DFT results

Compound & System & Method & Remark & EB(Zn 2p) − ⟨EB(Zn 2p, defect-free film)⟩ [eV] \\
\hline
a-InGaZnO₄ at a low density of 4.75 g/cm³ & Zn atom (neighbours O at 1.94, 1.94 and 2.03 Å; H at 1.62 Å; nearest metal Ga at 2.84 Å; 1.62 Å from the defect) at an O vacancy holding one H (charge -1; as H on metal; the missing O was bonded to 3 In; nearest metals In at 1.7 Å, In at 1.7 Å, In at 2.2 Å, Zn at 3.1 Å and Zn at 3.3 Å) & r2SCAN ΔSCF & not checked against measurements; a learned potential made the glass; it may ionize in a larger cell; metals trap two of the electrons, and in HSE06 such forms are almost never as stable as charge +1; without the cell's charged background, about 0.2 eV higher per unit of positive charge & 0.00 \\